Computed values

| Crystal | Symmetry | Case | Method | Remark | Result |
|---|---|---|---|---|---|
| freestanding (10-10)-oriented film of wurtzite GaN (P63mc, 6 cation layers thick) | - | in-plane cell optimized, areas taken as A0 (as cut), no surface passivation | r2SCAN on r2SCAN+rVV10 geometries | not checked against measurements | surface energy (mean of both faces) 1.9 J/m²; energy relative to the bulk wurtzite (P63mc) phase 320.4 meV per cation; magnitude of the difference between its faces' vacuum levels 0.00 eV |
| CH2 adsorbed on silicon (100)-(2×1) terminated with one H per dimer atom | - | non-dissociative adsorption, θ = 0.85 nm⁻² | rev-vdW-DF2//r2SCAN+rVV10 | not checked against measurements; at best metastable, as a reacted form is lower in r2SCAN+rVV10; a bond of the surface opens | adsorption energy (negative if bound) -1.87 eV |
| cubic CaF2 (calcium fluoride) | Fm-3m | Sn substitutional on Ca (Sn_Ca) | hybrid DFT (HSE06) | the host's gap may be too narrow | transition level above valence band (+2/0) 4.39 eV; transition level below conduction band (+2/0) 5.05 eV; transition level above valence band (0/-2) 8.31 eV; transition level below conduction band (0/-2) 1.14 eV; transition level above valence band (-2/-3) 8.48 eV; transition level below conduction band (-2/-3) 0.96 eV |
| reaction Ni(acac)2* → Ni(acac)* + acac* on Ni/Si-terminated NiSi(111) precovered with 1.3 acac per nm² | - | 1.54 nm² cell, acac: acetylacetonate | RPBE//rev-vdW-DF2 | the saddle has no imaginary mode on a rigid slab; DFT didn't follow the whole path | energy of the transition state relative to the gas-phase reactant 0.95 eV |
| 3C-SiC | F-43m | Al on C's site | r2SCAN with HSE06 band edges | a charge may not be stable; an unsure finite-size correction; this method missed its lab check | transition level above valence band (+5/+4) 0.11 eV; transition level below conduction band (+5/+4) 2.12 eV |
| amorphous InGaZnO4 generated with a cooling rate of 3 K/ps | - | Ga atom (neighbours O at 1.82, 1.85 and 1.85 Å; H at 1.66 Å; nearest metal Zn at 3.02 Å; 1.66 Å from the defect) at an O vacancy holding two H (charge +2; as one H on metal and a hydroxyl; the missing O was bonded to 1 In, 1 Ga and 1 Zn; nearest metals In at 2.0 Å, Ga at 2.0 Å, Zn at 2.5 Å, Zn at 2.9 Å and Ga at 2.9 Å) | r2SCAN ΔSCF | not checked against measurements; a learned potential made the glass; without the cell's charged background, about 0.2 eV higher per unit of positive charge | core-level Ga 2p binding-energy shift (relative to its element's mean in the defect-free film) 0.36 eV |
| clean ruthenium (0001) surface | - | reaction Hf(NMe2)4 → Hf(NMe2)3* + NMe2* (Hf(NMe2)4 = tetrakis(dimethylamido)hafnium) at a full inhibitor layer of CF3COOH (bound by CF3COOH → C2O2F3* + ½ H2; 6.3 per nm²), 1.57 nm² surface unit cell, gas-phase pressure of 10 Pa | transition-state theory on optB88-vdW//r2SCAN+rVV10 | not checked against measurements; from a constrained structure, not a true saddle; its electronic state is in doubt; the adsorbed precursor is ionized, so this holds only at about one per cell; the final products' energy is unknown; the inhibitors move aside, over an unknown barrier; with estimated vibrations | log10 of the net rate per site in s⁻¹, ignoring competing reactions (150 °C) -68.1; log10 of the net rate per site in s⁻¹, ignoring competing reactions (250 °C) -56.4; log10 of the net rate per site in s⁻¹, ignoring competing reactions (350 °C) -48.4 |
| hexagonal InN (indium nitride) | P6_3mc | intrinsic I2 fault on the (0001) plane, n = 10×10²⁰ cm⁻³ | PBEsol on r2SCAN geometries | not checked against measurements | fault energy 58.1 mJ/m² |
| (-111)-oriented monoclinic HfO2 after surface hydroxylation (2.3 × 10¹⁴ terminal and 2.3 × 10¹⁴ bridging OH groups/cm²) | - | C atom (in C2H5S; bonded to 3 H and C) of the adsorbed product of the step OH* + EtSH → SEt* + H2O, adsorbed at an areal density of 0.76/nm² | PBEsol ΔSCF on r2SCAN+rVV10 geometries | its lab check passed, but had no case like this; the product may have lower forms | core-level C 1s binding energy (from the vacuum level of the adsorbate-free surface, calibrated to one measured line) 289.62 eV |
| methyl-functionalized amorphous SiO2 (model of SiOCH) with 2.8 Si-CH3/nm² and 1.4 OH/nm² | - | reaction O-H* + SiH(NMe2)3 → O-SiH(NMe2)2* + HNMe2 (SiH(NMe2)3 = tris(dimethylamino)silane), 1.45 nm² of surface per supercell | r2SCAN+rVV10 | this method missed its lab check on barriers; a higher saddle may lie on the way; one patch of a glass that a learned potential made; the slab may have a lower form | activation barrier (from the adsorbed state) 0.52 eV; transition-state energy (relative to the separated reactants) -0.36 eV |
| the gas-phase dissociation BMe(OH2) → BMe + H2O | - | - | ωB97M-V//ωB97X-D3(BJ) | not checked against measurements | bond dissociation energy at 0 K 0.18 eV |
| (100) surface of HfF4 | - | reaction Hf(SCH3)2* + F* + CH3SH(g) → Hf(SCH3)3* + HF(g) at a top Hf atom (originally bonded to 6 F), periodic surface cell, 1.52 nm² in area | rev-vdW-DF2//r2SCAN+rVV10 | not checked against measurements; a state may be metastable | reaction energy of the ligand's uptake 0.89 eV |
| Ti3AlC(001)/a-HfO2/Ti3AlC(001) MIM structure | - | Al atom (bonded to 1 O at 1.85 Å and 7 Ti at 2.85 to 3.22 Å; in the electrode's outer plane) in a stack | PBEsol ΔSCF on r2SCAN geometries | atoms' shifts narrowly missed their lab check; one small model of the interface; the stack's own moments are left out; the frozen core made Al's shifts 12% off in test molecules | core-level Al 2p binding-energy shift (relative to the mean line inside the electrode) 0.69 eV; initial-state part of the Al 2p shift (relative to the mean line inside the electrode) 0.61 eV; final-state (screening) part of the Al 2p shift (relative to the mean line inside the electrode) 0.08 eV |
| gas-phase reaction HfCp2Me2 + HF → HfCp2MeF + CH4 | - | - | CCSD(T)//PBE0-D3(BJ) | not checked against measurements; the reactants first form a complex; the barrier from the reactants' complex may be much higher | activation enthalpy at 298 K (one step, from separated reactants) 5.1 kJ/mol |
| Ge(100)-(2×1):H with one H bonded to each Ge of every dimer | - | band of the antisymmetric C-H stretch of CH3 bonded to N (6 modes per cell) at the reacting site after the step Ge-H* + Hf(NEtMe)4 → Ge-Hf(NEtMe)3* + HNEtMe, computational cell 1.3 nm² in area | rev-vdW-DF2 | the product may have lower forms | mean length of the stretching bonds 1.109 Å |
| amorphous In-Ga-Zn oxide (In:Ga:Zn = 1:2:1) | - | O atom (bonded to 3 In and 1 Ga at 2.04 to 2.22 Å), defect-free, quenched sample 4 | DFT (r2SCAN) | such values missed their lab check; a learned potential made the glass | quadrupole coupling C_Q of ¹⁷O 1.44 MHz; field-gradient asymmetry η 0.55 |
| H-free amorphous silicon oxycarbide with 9 at.% C (Si42C10O64 model) | - | reaction Si-C + H2 → Si-H + H-C of one molecule with one Si-C bond, at one 1.98 Å bond picked for a low transition state and for a low product, with the attacked Si bonded to 3 O and 1 C, and the leaving C to 4 Si at angles of 108°, 108° and 120° to the bond | r2SCAN+rVV10 | the glass is a bond-switching model; other bonds change too | zero-point correction to the transition-state energy (relative to the free gas and the empty glass) 0.16 eV |
| a shorted capacitor of tetragonal (P4mm) PbTiO3 (001) between Pt(001) electrodes | - | 17 cation planes thick, ending in PbO, at -1% biaxial strain, fcc Pt strained to fit the film, abrupt single-domain model, planes counted from the interface that the polarization points away from | r2SCAN+rVV10 | not checked against measurements | density of states at the Fermi level in cation plane 13 4.8e-05 per eV per cation; density of states at the Fermi level in cation plane 14 0.00037 per eV per cation; density of states at the Fermi level in cation plane 15 0.0014 per eV per cation; density of states at the Fermi level in cation plane 16 0.0089 per eV per cation; density of states at the Fermi level in cation plane 17 0.062 per eV per cation |
| the reaction TaN* → Ta* + N* on N-terminated ε-TaN(10-11) | - | - | optB88-vdW//rev-vdW-DF2 | the same calculation in rev-vdW-DF2 missed its lab check; the barrier may be far too high, as the path may not begin at the reactant's lowest pose | activation barrier from the adsorbed reactant 1.69 eV |
| SiCl4 on the bare RuAl(110) surface | - | non-dissociative adsorption, θ = 1.00 nm⁻² | rev-vdW-DF2 | the same calculation in r2SCAN+rVV10 missed its lab check; at best metastable, as a reacted form is lower in r2SCAN+rVV10 | adsorption energy (negative if bound) -0.74 eV |
| bare Ru(0001) versus amorphous Si3N4 with surface densities of 4.3 nm⁻² NH2 and 4.3 nm⁻² NH | - | initial uptake of tricarbonyl(trimethylenemethane)ruthenium after the inhibitor bis(dimethylamino)dimethylsilane (100 Pa; a layer with a one-molecule gap in each cell wherever it stays), P_prec = 10 Pa | transition-state theory on r2SCAN+rVV10 (no better than guessing on published processes) | this method missed its lab check on sticking probabilities; first steps on ideal surfaces, not a film's selectivity; one patch of a glass that a learned potential made; the limits are for a further step that takes 1 s or no time; the slab has a lower form; this approach missed its lab check on selectivity; uptake on Ru(0001) may be too high | lower limit of log10 of the uptake rate on Ru(0001) over that on Si3N4 (150 °C) 9.8; lower limit of log10 of the uptake rate on Ru(0001) over that on Si3N4 (250 °C) 8.8; lower limit of log10 of the uptake rate on Ru(0001) over that on Si3N4 (350 °C) 8.1; upper limit of log10 of the uptake rate on Ru(0001) over that on Si3N4 (150 °C) 13.8; upper limit of log10 of the uptake rate on Ru(0001) over that on Si3N4 (250 °C) 13.8; upper limit of log10 of the uptake rate on Ru(0001) over that on Si3N4 (350 °C) 12.2 |
| polar orthorhombic (Pca21) HfO2 with Ba on 3.12% of the cation sites and compensating vacancies on 1.56% of the O sites | - | (001) film, equibiaxial strain -1%, one SQS realization (Hf31BaO63), lowest unconstrained path found for polarization switching in 32 f.u. | HSE06 on r2SCAN+rVV10 geometries | - | calculated band gap (at the transition state) 5.6 eV |
| the gas-phase reaction SiH3Cl → SiH2 + HCl | - | - | transition-state theory on ωB97M-V with Lindemann falloff | this method missed its lab check on main-group rates; the saddle lies below the separated products | log10 of the rate constant in s⁻¹ (300 °C, in 100 Pa of N2) -14.5 |
| amorphous oxide with a metal composition of In:Ga:Zn = 1:3:2 | - | 96 O atoms, quenched, defect-free, sample ID 2 | DFT (r2SCAN) | not checked against measurements; a learned potential made the glass | mean initial-state O 1s binding-energy shift (of the 10 bonded to 1 In and 2 Ga, relative to the mean of all) 0.06 eV; mean initial-state O 1s binding-energy shift (of the 5 bonded to 1 In, 2 Ga and 1 Zn, relative to the mean of all) 0.24 eV; mean initial-state O 1s binding-energy shift (of the 12 bonded to 1 In, 1 Ga and 1 Zn, relative to the mean of all) -0.24 eV; mean initial-state O 1s binding-energy shift (of the 7 bonded to 1 In, 1 Ga and 2 Zn, relative to the mean of all) 0.08 eV |
| CHCHCHC adsorbed on the Al-terminated (110) surface of γ-TiAl | - | - | optB88-vdW//rev-vdW-DF2 | the same calculation in rev-vdW-DF2 missed its lab check | formation energy (against CH4(g) and H2(g)) 3.74 eV |
| Rh(acac)(cod) adsorbed on Rh(111) precovered with 10.2 H per nm² | - | 1.57 nm² cell, acac: acetylacetonate, cod: 1,5-cyclooctadiene | rev-vdW-DF2 | - | longest Rh-C bond length within the adsorbate 2.16 Å |
| clean alpha-Al2O3 (0001) | - | ordered monolayer of the phosphonic acid C12H27O3P (R-PO(OH)2 → RPO3H* + H*, R = dodecyl, H* on a surface anion) | r2SCAN+rVV10 on rev-vdW-DF2 geometries | this kind of calculation missed its lab check; at one density or more, protons moved, so the layer isn't quite the equation's product; at one density or more, includes a rearrangement of the surface | packing density with the lowest energy per molecule (out of 2.56, 3.41 and 5.11) 2.56 molecules/nm² |
| SiClCH3* on W(110) | - | - | rev-vdW-DF2 | this method missed its lab check; some starts fell apart, so it may be short-lived | formation energy (against CH4(g), SiH4(g), HCl(g) and H2(g)) -1.91 eV |
| parallel-stacked bilayer WSe2 in AbA BcB registry | - | biaxial strain ε = +4%, site order: bottom to top, uppercase = anion | rev-vdW-DF2 | not checked against measurements | valence band maximum relative to the vacuum above -5.071 eV; conduction band minimum relative to the vacuum above -4.387 eV |
| amorphous Si4O5N2 | - | reaction Si-O + HF → Si-F + H-O of one molecule with one Si-O bond, at one 1.61 Å bond picked as typical, with the attacked Si bonded to 2 O and 2 N, and the leaving O to 2 Si at an angle of 167° to the bond | PBE0-D3(BJ) on r2SCAN+rVV10 geometries | a learned potential made the glass; a higher saddle may lie on the way | calculated gap of the cell at Γ (at the transition state) 6.12 eV |
| monoclinic ZrO2 | - | Ge substitutional on Zr complexed with the O vacancy (Ge_Zr–V_O), charge -2, on the O site with 3 Zr at 2.05 to 2.16 Å, atom: O with 1 Ge at 1.96 Å and 2 Zr at 2.02 to 2.14 Å, 2.0 Å from the defect | DFT (r2SCAN) | the vacancy's electrons may be shared out unevenly | Bader charge of O (ground state) -1.30 e; change in the Bader charge of O (from the perfect crystal) 0.00 e |
| NH3 adsorbed on Ir(111) with a precoverage of 7.8 NH nm⁻² | - | slab area 1.03 × 10⁻¹⁴ cm² per cell | rev-vdW-DF2 | this method missed its lab check on clean surfaces | adsorption energy (negative if bound) -0.65 eV; change in adsorption energy from the clean surface (positive if weaker) 0.65 eV |